Computed values

fluorinated bixbyite In2O3(111), F areal density 3.4 × 10¹⁴ cm⁻², ligand transfer F* + AlCl(CH3)2 → Cl* + AlF(CH3)2, which hands Cl to a top In atom (originally bonded to 3 O and 3 F), 1.78 nm² surface cell by r2SCAN+rVV10 (remark: the saddle may be that of another motion) -> interatomic Cl-In distance in the activated complex (bond made by the reaction) 2.59 angstrom, interatomic Al-F distance in the activated complex (bond made by the reaction) 1.70 angstrom, aluminum-chlorine distance in the transition-state geometry, for the bond that breaks 3.14 angstrom, length of the shortest of 3 scissile F-In bonds in the transition-state geometry 2.31 angstrom, F–In separation at the saddle point (longest of 3 bonds broken in the reaction) 4.80 angstrom, ν_imag of the transition state (lower bound) 54 1/cm